BaAlSn3 in Cmcm by DFT (r2SCAN) → average Ba Bader charge 1.30 e, average Al Bader charge 0.93 e, average Sn Bader charge -0.74 e
orthorhombic LaAuZn intermetallic in Pnma, no. 62 by DFT (r2SCAN) → average La Bader charge 1.50 e, average Au Bader charge -1.40 e, average Zn Bader charge -0.11 e
orthorhombic strontium cobalt silicide SrCo₂Si₂ in Fddd, no. 70 by DFT (r2SCAN) → average Sr Bader charge 1.40 e, average Co Bader charge -0.75 e, average Si Bader charge 0.05 e
triclinic C₂₁H₁₅N₃O in P-1, no. 2 by r2SCAN+rVV10 → average C Bader charge 0.20 e, average H Bader charge 0.07 e, average O Bader charge -1.16 e, average N Bader charge -1.31 e
monoclinic O₁₂P₃Th₂Tl in C2/c, no. 15 by DFT (r2SCAN) → average Tl Bader charge 0.86 e, average Th Bader charge 2.95 e, average P Bader charge 3.87 e, average O Bader charge -1.53 e
cubic NdTl intermetallic in Pm-3m, no. 221 by DFT (r2SCAN) → average Nd Bader charge 1.23 e, average Tl Bader charge -1.23 e
orthorhombic potassium copper plutonium sulfide KCuPuS₃ in Cmcm, no. 63 by DFT (r2SCAN) → average K Bader charge 0.84 e, average Cu Bader charge 0.48 e, average Pu Bader charge 1.91 e, average S Bader charge -1.08 e
orthorhombic LaSTe₂ in Cmcm, no. 63 by r2SCAN+rVV10 → average La Bader charge 1.83 e, average Te Bader charge -0.25 e, average S Bader charge -1.32 e
Sr2DyRuO6 in P21/c by DFT (r2SCAN) → average Sr Bader charge 1.62 e, average Dy Bader charge 2.14 e, average Ru Bader charge 2.15 e, average O Bader charge -1.26 e
orthorhombic barium calcium zinc sulfide BaCa₂ZnS₄ in Cmcm, no. 63 by DFT (r2SCAN) → average Ba Bader charge 1.51 e, average Ca Bader charge 1.52 e, average Zn Bader charge 0.89 e, average S Bader charge -1.36 e
cubic RhPtAuIn intermetallic in F-43m, no. 216 by DFT (r2SCAN) → average Rh Bader charge -0.18 e, average Pt Bader charge -0.52 e, average Au Bader charge -0.23 e, average In Bader charge 0.93 e
tetragonal scandium titanium manganese silicide Sc₂TiMnSi₂ in P-4m2, no. 115 by DFT (r2SCAN) → average Sc Bader charge 1.50 e, average Ti Bader charge 1.13 e, average Mn Bader charge -0.18 e, average Si Bader charge -1.98 e